monoclinic Y23CuAl8O48 (Pm)
functional: HSE06
computed E_gap with SO coupling: 2.54 eV

monoclinic Zn30OTe24S5 (Cm)
functional: HSEsol
computed E_gap with SO coupling: 1.28 eV
crystallographic density Dx: 5.62 g/cc
energy relative to the most stable decomposition products: 50 meV/atom